Computed values

Calculations on an In atom (neighbours O at 2.07, 2.10, 2.15 and 2.29 Å; nearest metal Zn at 3.16 Å; 2.15 Å from the defect) with the most spin in its sphere at an O vacancy (charge +1; the missing O was bonded to 2 In and 1 Zn; nearest metals Zn at 1.9 Å, In at 2.2 Å, In at 2.5 Å, Zn at 2.8 Å and Zn at 3.1 Å) in a-InGaZnO4 model prepared by cooling at 270 K/ps with LAK on r2SCAN geometries (remark: a learned potential made the glass; this form is never the stable one in HSE06) yield an integrated s spin density within the atom's PAW sphere of 0.103 electrons, a p-projected spin density integrated over the atomic PAW sphere of 0.072 electrons and an atomic d spin population ρ_d within the PAW radius of 0.003 electrons.